DFT results

Compound	Symmetry	System	Method	Remark	Result	experiment
SbBN2	P-3m1, no. 164	under uniaxial strain of +1.5% in the [0001] direction	LDA	-	hole mass (harmonic mean over directions) 0.562 m_e	-
LaScO3	P21/m, no. 11	-	PW91	doubtful	hole mass (harmonic mean over directions) 2.391 m_e	-
α-Sr3P2O8	R-3m	+2% uniaxial strain along [11-20], other dimensions held	PBEsol	-	hole mass (harmonic mean over directions) 2.030 m_e; energy relative to the unstrained cell 2.123 meV/atom; uniaxial stress, positive in tension 2.745 GPa	-
ScGaO3	R32	-	r2SCAN	doubtful	hole mass (harmonic mean over directions) 1.453 m_e	-
BiSb5Se3Te6	-	sheet, uniaxial strain of +1.5% parallel to the shortest primitive vector	revPBE+D3(BJ)	doubtful	hole mass (harmonic mean over directions) 0.417 m_e	-
ordered Sn0.5Si0.5O2	C2, no. 5	(100) biaxial strain, ε = +1.5%	vdW-DF-cx	-	hole mass (harmonic mean over directions) 1.841 m_e	-
Cd4Sb6ICl	C2, no. 5	-	PBE	-	hole mass (harmonic mean over directions) 0.587 m_e	-
LiInO2	P4/nmm, no. 129	-	PBE+D3(BJ)	doubtful	hole mass (harmonic mean over directions) 2.634 m_e	-
W3MoSe4Te4	Pm	-2.4% uniaxial strain along [100]	LDA	doubtful	hole mass (harmonic mean over directions) 0.611 m_e	-
SnC	P63mc, no. 186	(0001) biaxial strain, ε = +1%	r2SCAN	-	hole mass (harmonic mean over directions) 0.225 m_e; energy relative to the unstrained cell 3.181 meV/atom; mean in-plane stress, positive in tension 3.265 GPa	-
wurtzite SiC	-	(10-10) biaxial strain, ε = +1.2%	AM05	-	hole mass (harmonic mean over directions) 0.680 m_e; energy relative to the unstrained cell 5.086 meV/atom; mean in-plane stress, positive in tension 6.343 GPa	unstrained SiC (4H, P63mc): hole mass = 1 m_e (density-of-states)
monoclinic HfO2	P21/c, no. 14	(010) biaxial strain, ε = -4.5%	WC	-	hole mass (harmonic mean over directions) 1.013 m_e	-
ordered Ge0.2Si0.8C	I-4m2, no. 119	-	LDA	doubtful	hole mass (harmonic mean over directions) 0.488 m_e	-
ordered TlCl0.5I0.5	Amm2, no. 38	-	WC	-	hole mass (harmonic mean over directions) 0.332 m_e	-
SrPbTi2O6	P4/mmm, no. 123	(001) biaxial strain, ε = +0.75%	mBJ	doubtful	hole mass (harmonic mean over directions) 1.688 m_e	-
In5GaP6	P3m1, no. 156	under uniaxial strain of +1.5% in the [0001] direction	PBEsol	-	hole mass (harmonic mean over directions) 0.115 m_e; energy relative to the unstrained cell 1.928 meV/atom; uniaxial stress, positive in tension 1.708 GPa	-